Simulation summary

Formula	Method	Remark	log10 of the desorption rate constant in s⁻¹ at 200 °C	log10 of the desorption rate constant in s⁻¹ at 300 °C	log10 of the desorption rate constant in s⁻¹ at 400 °C
CH$_4$ adsorbed on the Ru (0001) facet	detailed balance with unit sticking on optB88-vdW//rev-vdW-DF2	the same calculation in rev-vdW-DF2 missed its lab check on binding energies	10.9	11.1	11.1
SiCl$_4$ adspecies on the Si termination of CoSi$_2$(111)	detailed balance with unit sticking on optB88-vdW//rev-vdW-DF2	the same calculation in rev-vdW-DF2 missed its lab check on binding energies	10.8	11.6	12.1